We ran PET-MAD, on structures that it relaxed and DFT didn't on the (20-1) surface of V5Te4 (space group C2/m) (remark: on (20−1), next to V) and found that its dissociative adsorption barrier of gas-phase H2 (MLIP, on MLIP-relaxed structures) is 1.347 eV, its activation energy for H2* dissociation (ML potential energies and geometries) is 1.52 eV, its transition-state energy E_TS for dissociative adsorption of H2 (ML force field for both relaxation and energies) is 1.35 eV and its MLIP energy of adjacent coadsorbed H2 fragments (MLIP-relaxed structures) is 1.02 eV.

We ran PET-MAD, on structures that it relaxed and DFT didn't on the (101) surface of FeGa (space group P4/mmm) (remark: on (101), next to Fe and Ga) and found that its dissociative adsorption barrier of gas-phase H2 (MLIP, on MLIP-relaxed structures) is 0.06 eV and its transition-state energy E_TS for dissociative adsorption of H2 (ML force field for both relaxation and energies) is 0.06 eV.

When a (001) slab of orthorhombic Cu3BaO4 (space group Cmmm, #65) is calculated with PET-MAD, on structures that it relaxed and DFT didn't (remark: on (001), next to Cu and O), the dissociative adsorption barrier of gas-phase H2 (MLIP, on MLIP-relaxed structures) is 1.36 eV, the activation energy for H2* dissociation (ML potential energies and geometries) is 1.46 eV, the transition-state energy E_TS for dissociative adsorption of H2 (ML force field for both relaxation and energies) is 1.36 eV and the MLIP energy of adjacent coadsorbed H2 fragments (MLIP-relaxed structures) is 1.26 eV.

We ran PET-MAD, on structures that it relaxed and DFT didn't on a (10-14) slab of rhombohedral NbHfC2 (space group R-3m, #166) (remark: on (10−14), next to C and Hf) and found that its dissociative adsorption barrier of gas-phase H2 (MLIP, on MLIP-relaxed structures) is 0.62 eV, its transition-state energy E_TS for dissociative adsorption of H2 (ML force field for both relaxation and energies) is 0.62 eV and its MLIP energy of adjacent coadsorbed H2 fragments (MLIP-relaxed structures) is 0.39 eV.

When a (11-21) slab of trigonal Bi2Mg2Yb (space group P-3m1, #164) is calculated with PET-MAD, on structures that it relaxed and DFT didn't (remark: on (11−21), next to Bi, Mg and Yb), the dissociative adsorption barrier of gas-phase H2 (MLIP, on MLIP-relaxed structures) is 0.298 eV, the transition-state energy E_TS for dissociative adsorption of H2 (ML force field for both relaxation and energies) is 0.30 eV and the MLIP energy of adjacent coadsorbed H2 fragments (MLIP-relaxed structures) is -0.83 eV.

We ran PET-MAD, on structures that it relaxed and DFT didn't on the (111) surface of L12 PdCu3 (space group Pm-3m) (remark: on (111), next to Pd) and found that its dissociative adsorption barrier of gas-phase H2 (MLIP, on MLIP-relaxed structures) is 0.00 eV, its activation energy for H2* dissociation (ML potential energies and geometries) is 0.20 eV and its transition-state energy E_TS for dissociative adsorption of H2 (ML force field for both relaxation and energies) is 0.00 eV.

We ran PET-MAD, on structures that it relaxed and DFT didn't on a (02-21) slab of rhombohedral Ir3Se8 (space group R-3, #148) (remark: on the first side of (02−21), with the saddle 0.09 eV below the gas) and found that its dissociative adsorption barrier of gas-phase H2 (MLIP, on MLIP-relaxed structures) is 0.00 eV.

We ran PET-MAD, on structures that it relaxed and DFT didn't on a (0001) slab of hexagonal Ti3C2Sb (space group P6_3/mmc, #194) (remark: on (0001), nearest to Sb) and found that its dissociative adsorption barrier of gas-phase H2 (MLIP, on MLIP-relaxed structures) is 0.363 eV.

We ran PET-MAD, on structures that it relaxed and DFT didn't on a (100) slab of cubic TiSe2 (space group Fd-3m, #227) (remark: on (100), nearest to Se) and found that its dissociative adsorption barrier of gas-phase H2 (MLIP, on MLIP-relaxed structures) is 0.49 eV and its MLIP energy of adjacent coadsorbed H2 fragments (MLIP-relaxed structures) is 0.03 eV.

We ran PET-MAD, on structures that it relaxed and DFT didn't on the (100) surface of perovskite YTiO3 (space group Pnma) (remark: on (100)) and found that its dissociative adsorption barrier of gas-phase H2 (MLIP, on MLIP-relaxed structures) is 0.00 eV.

We ran PET-MAD, on structures that it relaxed and DFT didn't on a (100) slab of cubic Sn7Co3 (space group Im-3m, #229) (remark: on (100), nearest to Co and Sn) and found that its dissociative adsorption barrier of gas-phase H2 (MLIP, on MLIP-relaxed structures) is 0.55 eV, its activation energy for H2* dissociation (ML potential energies and geometries) is 1.40 eV, its transition-state energy E_TS for dissociative adsorption of H2 (ML force field for both relaxation and energies) is 0.55 eV and its MLIP energy of adjacent coadsorbed H2 fragments (MLIP-relaxed structures) is 0.15 eV.

When a (001) slab of tetragonal Ir2ZrSi2 (space group I4/mmm, #139) is calculated with PET-MAD, on structures that it relaxed and DFT didn't (remark: on (001), with the saddle 0.22 eV below the gas), the dissociative adsorption barrier of gas-phase H2 (MLIP, on MLIP-relaxed structures) is 0.00 eV.